Calculated properties

Task: estimate the HSE06 on r²SCAN geometries result for an O atom (bonded to 3 Ga; 3.48 Å from the defect) at an O vacancy holding one H (charge +1; as H on metal; the missing O was bonded to 2 Ga and 1 Zn; nearest metals Ga at 1.6 Å, Zn at 2.4 Å, Ga at 2.4 Å, Ga at 3.1 Å and Ga at 3.1 Å) in amorphous Ga-Zn oxide (Ga:Zn = 2:1) (remark: such values missed their lab check; a learned potential made the glass).
Answer: ¹⁷O quadrupole coupling C_Q (eQV_zz/h) 5.83 MHz

Q: What does LAK on r²SCAN geometries give for an O atom (bonded to 2 In and 1 Ga at 1.84 to 2.18 Å) in amorphous In-Ga oxide (In:Ga = 2:1) (defect-free, quenched sample 6) (remark: such values missed their lab check; a learned potential made the glass; the sign means little, as η is near 1)?
A: The ¹⁷O quadrupole coupling C_Q (eQV_zz/h) is -3.68 MHz.

Q: What does r²SCAN with semicore states give for an O atom (bonded to 2 In and 2 Zn at 1.96 to 2.23 Å) in amorphous In-Zn oxide (In:Zn = 1:1) (defect-free, quenched sample 6) (remark: such values missed their lab check; a learned potential made the glass; the sign means little, as η is near 1)?
A: The ¹⁷O quadrupole coupling C_Q (eQV_zz/h) is 1.71 MHz.

Q: What does r²SCAN give for an O atom (bonded to 2 In and 1 Ga; 2.58 Å from the defect) at interstitial H (charge +1; as a hydroxyl; nearest metals Ga at 2.4 Å, Ga at 2.5 Å, In at 2.6 Å, Ga at 2.7 Å and In at 3.0 Å) in a-InGaZnO (In:Ga:Zn = 1:2:1) (remark: such values missed their lab check; a learned potential made the glass)?
A: The ¹⁷O quadrupole coupling C_Q (eQV_zz/h) is 3.97 MHz and the asymmetry parameter η of the electric field gradient tensor is 0.11.

Task: estimate the HSE06 on r²SCAN geometries result for an O atom (bonded to 4 In; 3.91 Å from the defect) at an O vacancy holding two H (charge 0; as two H on metals; the missing O was bonded to 3 In; nearest metals In at 1.8 Å, In at 2.2 Å, In at 2.3 Å, In at 3.1 Å and In at 3.3 Å) in amorphous In-Zn mixed oxide with a molar In-to-Zn ratio of 5:1 (remark: such values missed their lab check; a learned potential made the glass; includes a lasting rearrangement of the glass).
Answer: ¹⁷O quadrupole coupling C_Q (eQV_zz/h) 2.81 MHz

Task: estimate the LAK on r²SCAN geometries result for an O atom (bonded to 1 In and 3 Zn at 1.96 to 2.16 Å) in amorphous In-Zn mixed oxide with a molar In-to-Zn ratio of 1:5 (pristine, quenched model 3) (remark: such values missed their lab check; a learned potential made the glass).
Answer: ¹⁷O quadrupole coupling C_Q (eQV_zz/h) -2.15 MHz

Q: What does LAK on r²SCAN geometries give for an O atom (bonded to 2 In and 2 Ga; 3.96 Å from the defect) at interstitial H (charge -1; as a hydroxyl; nearest metals Zn at 2.6 Å, In at 2.9 Å, In at 2.9 Å, Ga at 3.0 Å and In at 3.1 Å) in a-InGaZnO (In:Ga:Zn = 3:1:1) (remark: such values missed their lab check; a learned potential made the glass; it may ionize in a larger cell; metals trap two of the electrons, and in HSE06 such forms are almost never as stable as charge +1)?
A: The ¹⁷O quadrupole coupling C_Q (eQV_zz/h) is 1.59 MHz.

Q: What does r²SCAN give for an O atom (bonded to 2 In and 1 Ga; 3.06 Å from the defect) at an O vacancy holding one H (charge +1; as H on metal; the missing O was bonded to 2 In and 1 Ga; nearest metals Ga at 1.7 Å, In at 2.2 Å, In at 2.3 Å, Ga at 3.0 Å and Zn at 3.1 Å) in low-density amorphous structure of InGaZnO4 at 4.75 grams per cubic centimetre (remark: such values missed their lab check; a learned potential made the glass)?
A: The ¹⁷O quadrupole coupling C_Q (eQV_zz/h) is 5.39 MHz and the asymmetry parameter η of the electric field gradient tensor is 0.47.

Q: What does HSE06 on r²SCAN geometries give for an O atom (bonded to 2 In and 1 Zn; to 3 In and 1 Zn without the defect; 3.26 Å from the defect) at an O vacancy holding one H (charge +1; as H on metal; the missing O was bonded to 3 In; nearest metals In at 2.1 Å, In at 2.3 Å, In at 2.5 Å, Zn at 3.4 Å and In at 3.5 Å) in amorphous In-Ga-Zn oxide (In:Ga:Zn = 5:1:6) (remark: such values missed their lab check; a learned potential made the glass)?
A: The ¹⁷O quadrupole coupling C_Q (eQV_zz/h) is 0.97 MHz.

Q: What does HSE06 on r²SCAN geometries give for an O atom (bonded to 3 Ga; 3.66 Å from the defect) at an O vacancy holding two H (charge +2; as one H on metal and a hydroxyl; the missing O was bonded to 3 Ga; nearest metals Ga at 1.7 Å, Ga at 2.1 Å, Ga at 2.9 Å, Ga at 3.3 Å and Ga at 3.4 Å) in amorphous form of Ga2O3 (remark: such values missed their lab check; a learned potential made the glass)?
A: The ¹⁷O quadrupole coupling C_Q (eQV_zz/h) is 7.28 MHz.

Task: estimate the r²SCAN with semicore states result for an O atom (bonded to 3 Ga at 1.80 to 1.95 Å) in a-InGaZnO (In:Ga:Zn = 2:3:1) (pristine, quenched model 5) (remark: such values missed their lab check; a learned potential made the glass).
Answer: ¹⁷O quadrupole coupling C_Q (eQV_zz/h) 4.99 MHz

Q: What does HSE06 on r²SCAN geometries give for an O atom (bonded to 3 In and 1 Ga; 3.38 Å from the defect) at an O vacancy holding one H (charge -1; as H on metal; the missing O was bonded to 1 In, 1 Ga and 1 Zn; nearest metals Zn at 1.5 Å, Ga at 1.8 Å, In at 2.0 Å, Ga at 2.7 Å and Zn at 3.5 Å) in a-InGaZnO (In:Ga:Zn = 2:1:1) (remark: such values missed their lab check; a learned potential made the glass; the structure isn't a minimum in HSE06; it may ionize in a larger cell; metals trap two of the electrons, and in HSE06 such forms are almost never as stable as charge +1)?
A: The ¹⁷O quadrupole coupling C_Q (eQV_zz/h) is -2.49 MHz.

Q: What does r²SCAN give for an O atom (bonded to 2 In and 1 Zn; 2.95 Å from the defect) at interstitial H (charge -1; as H on metal; nearest metals In at 1.8 Å, In at 1.9 Å, Zn at 2.6 Å, In at 3.2 Å and Zn at 3.5 Å) in amorphous In-Zn mixed oxide with a molar In-to-Zn ratio of 2:1 (remark: such values missed their lab check; a learned potential made the glass; usually not the lowest form at this charge)?
A: The ¹⁷O quadrupole coupling C_Q (eQV_zz/h) is 3.56 MHz and the asymmetry parameter η of the electric field gradient tensor is 0.59.

Q: What does r²SCAN give for an O atom (bonded to 3 Ga; 3.50 Å from the defect) at interstitial H (charge -1; as a hydroxyl; nearest metals In at 2.5 Å, Ga at 2.6 Å, Ga at 2.6 Å, In at 3.0 Å and Ga at 3.2 Å) in amorphous In-Ga mixed oxide with a molar In-to-Ga ratio of 1:5 (remark: such values missed their lab check; a learned potential made the glass; metals trap two of the electrons, and in HSE06 such forms are almost never as stable as charge +1)?
A: The ¹⁷O quadrupole coupling C_Q (eQV_zz/h) is 4.92 MHz and the asymmetry parameter η of the electric field gradient tensor is 0.73.

Q: What does LAK on r²SCAN geometries give for an O atom (bonded to 1 In, 1 Ga and 1 Zn; 1.99 Å from the defect) at interstitial H (charge -1; as a hydroxyl; nearest metals Zn at 2.4 Å, Zn at 2.4 Å, Zn at 2.5 Å, Zn at 2.8 Å and In at 2.9 Å) in amorphous In-Ga-Zn oxide (In:Ga:Zn = 1:1:2) (remark: such values missed their lab check; a learned potential made the glass; it may ionize in a larger cell; metals trap two of the electrons, and in HSE06 such forms are almost never as stable as charge +1; includes a lasting rearrangement of the glass)?
A: The ¹⁷O quadrupole coupling C_Q (eQV_zz/h) is 4.30 MHz.

Q: What does r²SCAN with semicore states give for an O atom (bonded to 4 Zn at 1.95 to 2.01 Å) in amorphous In-Zn oxide (In:Zn = 1:2) (defect-free, quenched sample 7) (remark: such values missed their lab check; a learned potential made the glass)?
A: The ¹⁷O quadrupole coupling C_Q (eQV_zz/h) is 2.66 MHz.